First-principles data

monoclinic (P21/c) ZrO2 with Sc on 12.5% of the cation sites and compensating vacancies on 3.12% of the O sites, clamped to the polar phase's (111) plane at +2% biaxial strain, in its own lowest orientation, one quasi-random Zr28Sc4O62 cell / r²SCAN (remark: not checked against measurements) / average low-frequency dielectric constant at constant strain 20.9 / static ε^S_33 in the film frame, long axis at ~55° and twofold axis at ~55° to the film normal, normal within the obtuse monoclinic angle 22.1 / one third of the trace of the optical dielectric tensor 4.88 / lowest principal static dielectric constant at constant strain 18.0 / intermediate principal static dielectric constant at constant strain 22.3 / largest principal static relative permittivity ε^S 22.5
ZrO2 (polar orthorhombic, No. 29) doped with Y on 6.25% of cation sites and Cl on 3.12% of anion sites, zero external stress, random alloy modelled by one Zr30Y2O62Cl2 SQS / PBEsol / average low-frequency dielectric constant at constant strain 27.2 / ε_a at fixed strain (static, long axis) 23.5 / static dielectric tensor component ε_22 at constant strain 29.2 / clamped static relative permittivity along the polar axis c 28.9
P42/nmc Hf0.5Zr0.5O2 containing 3.12 cation% Mg, compensating O vacancies on 1.56% and further uncompensated O vacancies on 1.56% of the O sites, zero external stress, random alloy modelled by one Zr16Hf15MgO62 SQS / PBEsol (remark: the same calculation in r2SCAN+rVV10 missed its lab check; the cell is held, and may deform if free; linear only in small fields; functionals disagree widely) / average low-frequency dielectric constant at constant strain 103.7 / lowest principal static dielectric constant at constant strain 20.5 / intermediate principal static dielectric constant at constant strain 66.4 / largest principal static relative permittivity ε^S 224.1
perovskite BaTiO3/BaZrO3 (110) superlattice, 2 and 2 cation planes in turn, stress-free, space group Pma2, pseudocubic axes a ≤ b, single domain at 0 K and fixed strain / r2SCAN+rVV10 with PBEsol's Born charges and ε∞ (remark: this method missed its lab check; the cell is polar, so this may be a frozen ferroelectric's response) / average static dielectric constant 65.7 / total (electronic + ionic) out-of-plane dielectric constant 74.7 / static ε_r (E ∥ a) 84.4 / static dielectric tensor component ε_bb 84.4 / static dielectric constant along c 28.4
polar Pca2₁ phase of HfO2 with 6.25 cat.% Ca and 6.25 cat.% W, zero external stress, random alloy modelled by one Hf28Ca2W2O64 SQS / HSE06 / average low-frequency dielectric constant at constant strain 22.7 / ε_a at fixed strain (static, long axis) 19.4 / static dielectric tensor component ε_22 at constant strain 24.8 / clamped static relative permittivity along the polar axis c 23.8
anatase polymorph of TiO2 with 1 La and 1 Sb incorporated substitutionally at Ti sites for every 16 formula units, lowest-energy arrangement found, stress-free, space group Pm, axes of the ideal anatase cell with a ≤ b, single domain at 0 K, clamped strain / LDA (remark: the same calculation in r2SCAN+rVV10 missed its lab check; a very soft mode makes the permittivity uncertain along one axis; functionals give different space groups; the cell is polar, so this may be a frozen ferroelectric's response) / average static dielectric constant 71.3 / static ε_r (E ∥ a) 35.4 / static dielectric tensor component ε_bb 157 / static dielectric constant along c 21.8
polar orthorhombic (Pca2_1) ZrO2, Mg on 3.12% of cation sites, compensating O vacancies on 1.56% of O sites, uncompensated O vacancies on 1.56% of O sites, zero external stress, random alloy modelled by one Zr31MgO62 SQS / HSE06 (remark: not checked against measurements) / average low-frequency dielectric constant at constant strain 25.0 / one third of the trace of the optical dielectric tensor 4.77 / ε_a at fixed strain (static, long axis) 20.7 / static dielectric tensor component ε_22 at constant strain 26.2 / clamped static relative permittivity along the polar axis c 28.1
(100)-oriented anatase TiO2/SiO2 superlattice, 3 and 1 cation planes in turn, stress-free, space group Pmma, the ideal anatase cell's axes, single domain at 0 K and fixed strain / r2SCAN+rVV10 with PBEsol's Born charges and ε∞ (remark: this method missed its lab check) / average static dielectric constant 31.3 / total (electronic + ionic) out-of-plane dielectric constant 30.6 / static ε_r (E ∥ a) 30.6 / static dielectric tensor component ε_bb 43.1 / static dielectric constant along c 20.1
polar orthorhombic (Pca21) ZrO2 with Ge on 6.25% of the cation sites and Ti on 6.25% of the cation sites, stress-free, one quasi-random Zr28Ge2Ti2O64 cell / LDA (remark: linear only in small fields) / average low-frequency dielectric constant at constant strain 29.7 / ε_a at fixed strain (static, long axis) 21.8 / static dielectric tensor component ε_22 at constant strain 32.3 / clamped static relative permittivity along the polar axis c 35.1
HfO2 in the monoclinic P21/c phase with cation-site fractions of 6.25% Al and 6.25% Gd and a compensating O-site vacancy fraction of 3.12%, zero external stress, random alloy modelled by one Hf28Al2Gd2O62 SQS / r2SCAN+rVV10 / average low-frequency dielectric constant at constant strain 18.0 / lowest principal static dielectric constant at constant strain 15.8 / intermediate principal static dielectric constant at constant strain 17.9 / largest principal static relative permittivity ε^S 20.4
polar Pca2₁ phase of HfO2 with 3.12 cat.% Mg and 6.25 cat.% Nb, zero external stress, random alloy modelled by one Hf29Nb2MgO64 SQS / r²SCAN / average low-frequency dielectric constant at constant strain 22.7 / ε_a at fixed strain (static, long axis) 20.0 / static dielectric tensor component ε_22 at constant strain 25.0 / clamped static relative permittivity along the polar axis c 23.2
GdScO3 with the perovskite structure, film orientation: (110), biaxial strain: 0%, space group: P-1, axes: pseudocubic with a ≤ b, single domain, fixed strain, 0 K / r2SCAN+rVV10 with PBEsol's Born charges and ε∞ (remark: not checked against measurements) / average static dielectric constant 25.3 / static relative permittivity along the film normal 26.9 / static ε_r (E ∥ a) 23.5 / static dielectric tensor component ε_bb 29.0 / static dielectric constant along c 23.5
monoclinic HfO2, space group P21/c, with Si on 6.25% and Sn on 6.25% of cation sites, zero external stress, random alloy modelled by one Hf28Si2Sn2O64 SQS / PBEsol / average low-frequency dielectric constant at constant strain 18.5 / lowest principal static dielectric constant at constant strain 15.7 / intermediate principal static dielectric constant at constant strain 18.3 / largest principal static relative permittivity ε^S 21.6